Computed values

Compound  Space group  Theory  Remark  Computed energy band gap [eV]
La3Pd4Sn6  Pnma  r2SCAN meta-GGA  -  0.00
BaBr4HgMn  P21/m, monoclinic  HSE06 hybrid DFT  -  3.81
AuCa3Rh2  P4/mmm, tetragonal  r2SCAN meta-GGA  -  0.00
AsBaHSr  P63mc, hexagonal  r2SCAN+rVV10  -  2.02
AlSi2Zr2  Immm, orthorhombic  r2SCAN meta-GGA  -  0.00
LiO8SmW2  P-1, triclinic  HSE06 hybrid DFT  4f levels left out  4.97
GaMg14Sn  Amm2, orthorhombic  r2SCAN meta-GGA  -  0.00
BTaTi  Cmcm, orthorhombic  r2SCAN meta-GGA  -  0.00